Compound; Space group; System; Theory; Remark; Result
anatase TiO2 with 1 Be for Ti and 2 F for O in 16 formula units; -; lowest arrangement found, stress-free, space group P1, the ideal anatase cell's axes a ≤ b; LDA; the same calculation in PBEsol on the r2SCAN+rVV10 structure missed its lab check; "ion-clamped dielectric constant in the a direction 6.43; optical dielectric constant along the b axis 6.52; optical permittivity ε_∞ along c 5.80"
amorphous indium zinc oxide with an atomic In:Zn ratio of 1:5; -; "In atom (neighbours O at 2.10, 2.10, 2.11, 2.14 and 2.16 Å; nearest metal Zn at 2.94 Å; 4.99 Å from the defect) at an O vacancy (charge +1; the missing O was bonded to 2 In and 2 Zn; nearest metals In at 2.0 Å, Zn at 2.1 Å, In at 2.5 Å, Zn at 2.6 Å and Zn at 3.4 Å)"; HSE06 on r2SCAN geometries; "not checked against measurements; a learned potential made the glass; it may ionize in a larger cell; this method's Ga and In couplings were 30 to 70% too small in two measured radicals; the isotropic part lacks core polarization; this form is never the stable one in HSE06"; "isotropic hyperfine interaction with the indium-115 nucleus 135 MHz; principal ¹¹⁵In hyperfine coupling constant of least magnitude 130 MHz; ¹¹⁵In A-tensor principal value (middle by absolute value) 131 MHz; principal hyperfine parameter A_ii of ¹¹⁵In (largest in magnitude) 145 MHz"
4H-SiC(11-20) with all other sites capped by H; -; "reaction NH2* → NH* + H* (decomposition of an adsorbed fragment; the group's H moves to a surface C atom that is bonded to its site) at two bonded surface atoms (Si-NH2 and bare C), surface cell area 1.07 nm²"; r2SCAN+rVV10; -; "zero-point correction to the activation barrier -0.16 eV; change in the calculated reaction energy on including ZPE -0.06 eV"
Ta2AlC MAX phase; P63/mmc, no. 194; -; r2SCAN with spin–orbit coupling; not checked against measurements; "(ħω_p,a)² 32.7 eV²; square of the intraband plasma energy along the c axis 4.82 eV²"
the aqueous cleavage of the Si-O bond of Si(OH)3-OH by HCl; -; 3 further explicit waters, etchant at 1 mol/L, its parts already together, an alternative to the lowest path found, direct path with no adduct; ωB97M-V/SMD//B3LYP-D4; this method missed its lab check; ΔG‡(25 °C, largest rise from reactants or any earlier minimum) 71.9 kJ mol⁻¹
the gas-phase ion-pair formation e⁻ + HfMeF → HfF⁺ + CH3⁻ + e⁻; -; -; ωB97M-V//ωB97X-D3(BJ); "not checked against measurements; the spin-orbit correction may lower a closed shell slightly too much; spin-contaminated"; 0 K thermochemical limit for the reaction 10.01 eV
HfZrO4; Pc, no. 7; F_{O}–N_{O}, chemically ordered alloy, most stable configuration at every charge state; DD-r2SCAN; not checked against measurements; "Ω_rel for q = -1 with E_F at the valence-band maximum 5.4 Å^3; charge-state -1 relaxation volume, Fermi level pinned to the conduction band edge 3.2 Å^3"
InGaZnO4 (amorphous, quench rate = 270 K/ps); -; "In atom (neighbours O at 2.02, 2.03, 2.04 and 2.06 Å; nearest metal In at 3.14 Å; 2.27 Å from the defect) at an O vacancy (charge +2; the missing O was bonded to 2 In, 1 Ga and 1 Zn; nearest metals In at 2.3 Å, Zn at 2.5 Å, In at 3.0 Å, Ga at 3.3 Å and Ga at 3.4 Å)"; LAK ΔSCF on r2SCAN geometries; "not checked against measurements; a learned potential made the glass; includes a lasting rearrangement of the glass; without the cell's charged background, about 0.2 eV higher per unit of positive charge"; In 3d core-level binding energy shift relative to the In average in the defect-free film 0.59 eV
Si(111), with one H on each top Si atom; -; etch step (*Si)GeBr3 + HF(g) → *SiH + GeBr3F(g) (HF breaking the last Ge-Si back bond), 1.15 nm² cell; transition-state theory on HSE06-D3(BJ)//r2SCAN+rVV10; "r2SCAN+rVV10 missed its lab check on barriers; a lower path may exist"; "log10 of the pseudo-first-order rate constant in s⁻¹ per free site, from the gas at 1 Torr and 25 °C -35.3; log10 of the pseudo-first-order rate constant in s⁻¹ per free site, from the gas at 1 Torr and 250 °C -19.0; log10 of the pseudo-first-order rate constant in s⁻¹ per free site, from the gas at 1 Torr and 600 °C -10.1; log10 of the first-order rate constant in s⁻¹ for reaction of the adsorbed reactant at 25 °C -29.7; log10 of the first-order rate constant in s⁻¹ for reaction of the adsorbed reactant at 250 °C -12.0"
the reaction CH2NH* → CHNH* + H* on Al-terminated RuAl(100); -; -; optB88-vdW//rev-vdW-DF2; not checked against measurements; reaction energy for separately adsorbed reactants and products 0.22 eV
amorphous multicomponent oxide with In, Ga and Zn cations in a mole ratio of 2:2:1; -; "O atom (bonded to 1 In, 1 Ga and 1 Zn; 3.84 Å from the defect) at interstitial H (charge +1; as a hydroxyl; nearest metals Ga at 2.4 Å, In at 2.5 Å, Zn at 2.8 Å, Ga at 2.9 Å and In at 3.4 Å)"; r²SCAN; "not checked against measurements; a learned potential made the glass; without the cell's charged background, about 0.2 eV higher per unit of positive charge; with the core hole its sign may differ"; "O 1s binding energy shift in the initial-state approximation, relative to the O mean in the pristine film -0.85 eV; initial-state oxygen 1s core-electron binding energy minus that of the same atom without the defect -0.06 eV"
dissociative ionization of gaseous TaO(NH2) to TaO⁺ + NH2 + 2e⁻ by electron impact; -; -; PBE0-D3(BJ)//ωB97X-D3(BJ); not checked against measurements; 0 K thermochemical limit for the reaction 11.92 eV
CHOH on Al/Co-terminated CoAl(110); -; -; RPBE//rev-vdW-DF2; "the same calculation in rev-vdW-DF2 missed its lab check; some starts fell apart, so it may be short-lived"; ΔE_f (vs. CH4(g), H2O(g), H2(g)) 1.99 eV
amorphous indium gallium oxide with an atomic In:Ga ratio of 2:1; -; "O atom (bonded to 1 In and 2 Ga; 2.49 Å from the defect) at an O vacancy holding two H (charge 0; as two H on metals; the missing O was bonded to 3 In and 1 Ga; nearest metals Ga at 1.9 Å, In at 2.2 Å, In at 2.3 Å, In at 2.5 Å and In at 3.4 Å)"; r²SCAN; "not checked against measurements; a learned potential made the glass; with the core hole its sign may differ"; "O 1s binding energy shift in the initial-state approximation, relative to the O mean in the pristine film 0.23 eV; initial-state oxygen 1s core-electron binding energy minus that of the same atom without the defect 0.07 eV"
the aqueous conversion of [Ta(O2)2(OH)(H2O)3] (distorted dodecahedral, singlet, ligand bound by 4 O) to [Ta(O2)2(OH)(H2O)2] (pentagonal bipyramidal, singlet, ligand bound by 4 O); -; "balanced by liquid water; ligand, in any protonation state: peroxide"; PBE0-D3(BJ)/SMD//B3LYP-D4 with no outer waters; not checked against measurements; standard free energy change ΔG° at 25 °C -6.0 kJ mol⁻¹
amorphous Ga-Zn oxide (Ga:Zn = 1:5); -; "Ga atom (with a share of the trapped electrons; neighbours O at 1.93, 1.99, 2.01 and 2.08 Å; nearest metal Zn at 2.39 Å; 2.26 Å from the defect) at an O vacancy holding one H (charge -1; as H on metal; the missing O was bonded to 1 Ga and 3 Zn; nearest metals Zn at 1.4 Å, Zn at 1.9 Å, Zn at 2.0 Å, Ga at 2.3 Å and Zn at 3.3 Å)"; LAK on r2SCAN geometries; "such values missed their lab check; a learned potential made the glass; it may ionize in a larger cell; metals trap two of the electrons, and in HSE06 such forms are almost never as stable as charge +1"; "⁷¹Ga quadrupolar coupling constant C_Q -22.2 MHz; quadrupolar asymmetry 0.57"